Q: What does HSE06 give for hexagonal MnCd₂S₃ in P6₃mc ((11-20)-plane biaxial strain: +3%, cell clamped out of plane) (remark: not the ground state)?
A: The maximum site-projected spin moment is 4.583 Bohr magnetons, the strain energy is 17.39 meV atom⁻¹ and the ⟨σ∥⟩ (tension positive) is 3.570 GPa.

Q: What does PBEsol give for tetragonal MnLiCsTe₂ in I-4m2 (under biaxial strain of -0.8% in the (001) plane) (remark: not the ground state)?
A: The maximum site-projected spin moment is 4.331 Bohr magnetons, the strain energy is 0.529 meV atom⁻¹ and the ⟨σ∥⟩ (tension positive) is -0.345 GPa.